DFT results

We ran r2SCAN on a Ga atom (with a share of the trapped electrons; neighbours O at 1.90, 1.91, 2.09 and 2.21 Å; nearest metal In at 2.65 Å; 1.59 Å from the defect) at an O vacancy (charge 0; the missing O was bonded to 1 In and 2 Ga; nearest metals In at 1.5 Å, Ga at 1.6 Å, Ga at 2.4 Å, Zn at 2.7 Å and In at 3.4 Å) in amorphous multicomponent oxide with In, Ga and Zn cations in a mole ratio of 3:1:1 (remark: such values missed their lab check; a learned potential made the glass) and found that its ⁷¹Ga quadrupole coupling constant (C_Q) is 19.5 MHz and its quadrupole asymmetry parameter η is 0.21. We ran r²SCAN with semicore states on a Ga atom (bonded to 4 O at 1.82 to 1.87 Å) (the lower in coupling of 2 such) in amorphous Ga-Zn oxide (Ga:Zn = 5:1) (defect-free, quenched sample 8) (remark: such values missed their lab check; a learned potential made the glass) and found that its ⁷¹Ga quadrupole coupling constant (C_Q) is -13.6 MHz. We ran LAK on r²SCAN geometries on a Ga atom (bonded to 5 O; 2.56 Å from the defect) at an O vacancy (charge 0; the missing O was bonded to 1 In and 3 Ga; nearest metals Ga at 1.4 Å, In at 2.0 Å, Ga at 2.3 Å, Ga at 2.6 Å and Ga at 3.5 Å) in amorphous In-Ga-Zn oxide (In:Ga:Zn = 1:2:1) (remark: such values missed their lab check; a learned potential made the glass) and found that its ⁷¹Ga quadrupole coupling constant (C_Q) is 14.5 MHz. We ran r2SCAN on a Ga atom (bonded to 4 O; 2.64 Å from the defect) at interstitial H (charge -1; as a hydroxyl; nearest metals Ga at 2.4 Å, Ga at 2.6 Å, Ga at 2.6 Å, Ga at 2.7 Å and Ga at 2.8 Å) in non-crystalline Ga2O3 (remark: such values missed their lab check; a learned potential made the glass; metals trap two of the electrons; includes a lasting rearrangement of the glass) and found that its ⁷¹Ga quadrupole coupling constant (C_Q) is -7.9 MHz and its quadrupole asymmetry parameter η is 0.62. When a Ga atom (bonded to 5 O; to 4 O without the defect; 3.47 Å from the defect) at an O vacancy holding two H (charge 0; as two H on metals; the missing O was bonded to 4 Zn; nearest metals Zn at 1.9 Å, Zn at 1.9 Å, Zn at 1.9 Å, Zn at 2.2 Å and Ga at 3.5 Å) in amorphous multicomponent oxide with In, Ga and Zn cations in a mole ratio of 5:1:6 is calculated with r2SCAN (remark: such values missed their lab check; a learned potential made the glass), the ⁷¹Ga quadrupole coupling constant (C_Q) is -12.8 MHz and the quadrupole asymmetry parameter η is 0.83. When a Ga atom (bonded to 4 O; 3.62 Å from the defect) at an O vacancy holding two H (charge 0; as two H on metals; the missing O was bonded to 3 Ga; nearest metals Ga at 1.9 Å, Ga at 1.9 Å, Ga at 2.1 Å, Ga at 3.1 Å and Ga at 3.6 Å) in amorphous In-Ga mixed oxide with a molar In-to-Ga ratio of 1:5 is calculated with r2SCAN (remark: such values missed their lab check; a learned potential made the glass), the ⁷¹Ga quadrupole coupling constant (C_Q) is -19.0 MHz and the quadrupole asymmetry parameter η is 0.86. We ran r2SCAN on a Ga atom (bonded to 4 O; 3.42 Å from the defect) at an O vacancy (charge +2; the missing O was bonded to 2 In and 1 Ga; nearest metals Ga at 2.0 Å, In at 2.1 Å, In at 2.5 Å, In at 3.0 Å and In at 3.2 Å) in amorphous In-Ga mixed oxide with a molar In-to-Ga ratio of 1:2 (remark: such values missed their lab check; a learned potential made the glass; the sign means little, as η is near 1) and found that its ⁷¹Ga quadrupole coupling constant (C_Q) is 14.9 MHz and its quadrupole asymmetry parameter η is 0.98. We ran r²SCAN with semicore states on a Ga atom (bonded to 4 O at 1.82 to 1.89 Å) (the higher in coupling of 2 such) in amorphous multicomponent oxide with In, Ga and Zn cations in a mole ratio of 4:1:1 (undefected host, quenched structure no. 7) (remark: such values missed their lab check; a learned potential made the glass) and found that its ⁷¹Ga quadrupole coupling constant (C_Q) is 14.9 MHz. We ran LAK on r²SCAN geometries on a Ga atom (bonded to 4 O; 3.06 Å from the defect) at an O vacancy with one H 2.2 Å away (charge -1; as H on metal; the missing O was bonded to 2 Ga and 1 Zn; the metals nearest to the vacant site are Ga at 1.6 Å, Ga at 1.6 Å, Zn at 2.1 Å, Ga at 3.2 Å and Zn at 3.4 Å) in amorphous InGaZnO4 generated with a cooling rate of 3 K/ps (remark: such values missed their lab check; a learned potential made the glass; metals trap two of the electrons, and in HSE06 such forms are almost never as stable as charge +1; the sign means little, as η is near 1) and found that its ⁷¹Ga quadrupole coupling constant (C_Q) is -14.6 MHz. When a Ga atom (bonded to 4 O at 1.80 to 1.88 Å) in amorphous Ga-Zn mixed oxide with a molar Ga-to-Zn ratio of 1:1 (undefected host, quenched structure no. 4) is calculated with r²SCAN with semicore states (remark: such values missed their lab check; a learned potential made the glass; the sign means little, as η is near 1), the ⁷¹Ga quadrupole coupling constant (C_Q) is 10.7 MHz. We ran HSE06 on r²SCAN geometries on a Ga atom (bonded to 4 O; 2.74 Å from the defect) at interstitial H (charge -1; as a hydroxyl; nearest metals Zn at 2.3 Å, Ga at 2.4 Å, Ga at 2.5 Å, Ga at 2.7 Å and Ga at 2.8 Å) in amorphous Ga-Zn mixed oxide with a molar Ga-to-Zn ratio of 2:1 (remark: such values missed their lab check; a learned potential made the glass; metals trap two of the electrons; includes a lasting rearrangement of the glass) and found that its ⁷¹Ga quadrupole coupling constant (C_Q) is 31.1 MHz. When a Ga atom (bonded to 4 O; 2.69 Å from the defect) at an O vacancy holding one H (charge -1; as H on metal; the missing O was bonded to 1 In, 1 Ga and 1 Zn; nearest metals Ga at 1.5 Å, Zn at 1.9 Å, In at 2.0 Å, Zn at 3.4 Å and Zn at 3.7 Å) in amorphous multicomponent oxide with In, Ga and Zn cations in a mole ratio of 2:1:2 is calculated with r2SCAN (remark: such values missed their lab check; a learned potential made the glass; it may ionize in a larger cell; metals trap two of the electrons, and in HSE06 such forms are almost never as stable as charge +1), the ⁷¹Ga quadrupole coupling constant (C_Q) is 11.0 MHz and the quadrupole asymmetry parameter η is 0.64. We ran LAK on r²SCAN geometries on a Ga atom (bonded to 4 O; 3.38 Å from the defect) at interstitial H (charge -1; as a hydroxyl; nearest metals Zn at 2.6 Å, Ga at 2.7 Å, In at 2.7 Å, In at 2.7 Å and Zn at 3.1 Å) in amorphous multicomponent oxide with In, Ga and Zn cations in a mole ratio of 2:1:1 (remark: such values missed their lab check; a learned potential made the glass; it may ionize in a larger cell; metals trap two of the electrons, and in HSE06 such forms are almost never as stable as charge +1) and found that its ⁷¹Ga quadrupole coupling constant (C_Q) is -24.8 MHz. When a Ga atom (bonded to 4 O; 3.79 Å from the defect) at interstitial H (charge -1; as a hydroxyl; nearest metals Ga at 2.4 Å, In at 2.8 Å, In at 3.0 Å, In at 3.2 Å and Ga at 3.2 Å) in amorphous In-Ga-Zn oxide (In:Ga:Zn = 3:2:1) is calculated with LAK on r²SCAN geometries (remark: such values missed their lab check; a learned potential made the glass; it may ionize in a larger cell; metals trap two of the electrons, and in HSE06 such forms are almost never as stable as charge +1; includes a lasting rearrangement of the glass), the ⁷¹Ga quadrupole coupling constant (C_Q) is 17.7 MHz. When a Ga atom (bonded to 4 O at 1.82 to 1.88 Å) (the higher in coupling of 2 such) in amorphous In-Ga-Zn oxide (In:Ga:Zn = 1:4:1) (defect-free, quenched sample 8) is calculated with LAK on r²SCAN geometries (remark: such values missed their lab check; a learned potential made the glass), the ⁷¹Ga quadrupole coupling constant (C_Q) is 12.8 MHz. We ran r2SCAN on a Ga atom (with a share of the trapped electrons; neighbours O at 1.89, 1.92 and 1.94 Å; nearest metal In at 2.60 Å; 1.66 Å from the defect) at an O vacancy with one H 2.1 Å away (charge -1; as H on metal; the missing O was bonded to 3 Ga; the metals nearest to the vacant site are Ga at 1.7 Å, In at 1.7 Å, Ga at 2.7 Å, Ga at 3.3 Å and Ga at 3.4 Å) in amorphous In-Ga mixed oxide with a molar In-to-Ga ratio of 1:1 (remark: such values missed their lab check; a learned potential made the glass; metals trap two of the electrons, and in HSE06 such forms are almost never as stable as charge +1; includes a lasting rearrangement of the glass) and found that its ⁷¹Ga quadrupole coupling constant (C_Q) is -25.6 MHz and its quadrupole asymmetry parameter η is 0.46. We ran LAK on r²SCAN geometries on a Ga atom (bonded to 5 O; 3.69 Å from the defect) at interstitial H (charge -1; as H on metal; nearest metals Zn at 1.7 Å, Zn at 1.7 Å, Zn at 2.6 Å, Ga at 2.7 Å and Zn at 2.7 Å) in amorphous Ga-Zn mixed oxide with a molar Ga-to-Zn ratio of 1:2 (remark: such values missed their lab check; a learned potential made the glass; usually not the lowest form at this charge) and found that its ⁷¹Ga quadrupole coupling constant (C_Q) is -23.5 MHz. When a Ga atom (bonded to 4 O at 1.82 to 2.00 Å) in amorphous multicomponent oxide with In, Ga and Zn cations in a mole ratio of 1:3:2 (undefected host, quenched structure no. 6) is calculated with r²SCAN with semicore states (remark: such values missed their lab check; a learned potential made the glass), the ⁷¹Ga quadrupole coupling constant (C_Q) is 28.5 MHz. When a Ga atom (bonded to 4 O; 3.63 Å from the defect) at interstitial H (charge +1; as a hydroxyl; nearest metals Zn at 2.4 Å, In at 2.5 Å, Zn at 2.5 Å, In at 2.6 Å and Zn at 2.7 Å) in amorphous multicomponent oxide with In, Ga and Zn cations in a mole ratio of 1:1:4 is calculated with LAK on r²SCAN geometries (remark: such values missed their lab check; a learned potential made the glass; includes a lasting rearrangement of the glass), the ⁷¹Ga quadrupole coupling constant (C_Q) is -16.1 MHz. When a Ga atom (bonded to 5 O; 2.35 Å from the defect) at interstitial H (charge -1; as a hydroxyl; nearest metals Ga at 2.3 Å, In at 2.7 Å, In at 2.8 Å, In at 3.1 Å and Ga at 3.2 Å) in amorphous multicomponent oxide with In, Ga and Zn cations in a mole ratio of 2:3:1 is calculated with HSE06 on r²SCAN geometries (remark: such values missed their lab check; a learned potential made the glass; it may ionize in a larger cell; metals trap two of the electrons, and in HSE06 such forms are almost never as stable as charge +1), the ⁷¹Ga quadrupole coupling constant (C_Q) is 13.3 MHz. We ran r²SCAN with semicore states on a Ga atom (bonded to 5 O at 1.85 to 2.17 Å) in amorphous In-Ga mixed oxide with a molar In-to-Ga ratio of 3:1 (undefected host, quenched structure no. 8) (remark: such values missed their lab check; a learned potential made the glass; the sign means little, as η is near 1) and found that its ⁷¹Ga quadrupole coupling constant (C_Q) is 15.2 MHz. When a Ga atom (neighbours O at 1.83, 1.83 and 1.85 Å; H at 1.61 Å; nearest metal Zn at 2.89 Å; 1.61 Å from the defect) at an O vacancy holding two H (charge +2; as one H on metal and a hydroxyl; the missing O was bonded to 1 Ga and 3 Zn; nearest metals Ga at 1.8 Å, Zn at 1.9 Å, Zn at 2.5 Å, Ga at 3.2 Å and Zn at 3.2 Å) in amorphous Ga-Zn mixed oxide with a molar Ga-to-Zn ratio of 1:5 is calculated with LAK on r²SCAN geometries (remark: such values missed their lab check; a learned potential made the glass; the sign means little, as η is near 1), the ⁷¹Ga quadrupole coupling constant (C_Q) is 13.5 MHz and the quadrupole asymmetry parameter η is 0.89. We ran LAK on r²SCAN geometries on a Ga atom (bonded to 4 O; 2.76 Å from the defect) at interstitial H (charge +1; as a hydroxyl; nearest metals Zn at 2.6 Å, Ga at 2.8 Å, In at 2.8 Å, In at 2.8 Å and Ga at 2.9 Å) in amorphous multicomponent oxide with In, Ga and Zn cations in a mole ratio of 2:1:3 (remark: such values missed their lab check; a learned potential made the glass; includes a lasting rearrangement of the glass) and found that its ⁷¹Ga quadrupole coupling constant (C_Q) is -12.9 MHz.